Simulation summary

reaction Ru(cymene)(chd)* → Ru(cyclo[C(CH(CH2)(CH3))CHCHC(CH3)CHCH])(chd)* + H* on Ru(10-15), chd: 1,3-cyclohexadiene, cymene: p-cymene
functional: harmonic transition-state theory on r2SCAN+rVV10//rev-vdW-DF2
remark: the same calculation in rev-vdW-DF2 missed its lab check on barriers
200 °C forward rate constant, log10(k/s⁻¹): 6.8
300 °C forward rate constant, log10(k/s⁻¹): 7.8
400 °C forward rate constant, log10(k/s⁻¹): 8.5
log10(k$_{rev}$/s⁻¹) at 300 °C, per site at unit coverages: 7.1
log10 of the probability of reaction per surface impingement from the gas at 300 °C: 0.0

CH$_{3}$CH$_{2}$CH$_{2}$CH$_{3}$* → CH$_{3}$CH$_{2}$CH$_{2}$CH$_{2}$* + H* on Rh(211)
functional: harmonic transition-state theory on optB88-vdW//rev-vdW-DF2
remark: the same calculation in rev-vdW-DF2 missed its lab check on barriers
200 °C forward rate constant, log10(k/s⁻¹): 6.7
300 °C forward rate constant, log10(k/s⁻¹): 7.6
400 °C forward rate constant, log10(k/s⁻¹): 8.3
log10(k$_{rev}$/s⁻¹) at 300 °C, per site at unit coverages: 6.5
log10 of the probability of reaction per surface impingement from the gas at 300 °C: -1.2

reaction Ir(EtCp)(cod)* → Ir(EtCp)* + cod* on Ir(211), cod: 1,5-cyclooctadiene
functional: harmonic transition-state theory on optB88-vdW//rev-vdW-DF2
remark: the same calculation in rev-vdW-DF2 missed its lab check on barriers; the barrier may be far too high, as the path may not begin at the reactant's lowest pose; the saddle is mainly another motion than the bond's breaking
200 °C forward rate constant, log10(k/s⁻¹): -22.2
300 °C forward rate constant, log10(k/s⁻¹): -15.6
400 °C forward rate constant, log10(k/s⁻¹): -10.9
log10(k$_{rev}$/s⁻¹) at 300 °C, per site at unit coverages: -30.9
log10 of the probability of reaction per surface impingement from the gas at 300 °C: 0.0

F–P bond scission of PF* to F* + P* over Mo(110)
functional: harmonic transition-state theory on rev-vdW-DF2
remark: this method missed its lab check on barriers
200 °C forward rate constant, log10(k/s⁻¹): 7.2
300 °C forward rate constant, log10(k/s⁻¹): 8.1
400 °C forward rate constant, log10(k/s⁻¹): 8.8
log10(k$_{rev}$/s⁻¹) at 300 °C, per site at unit coverages: -1.1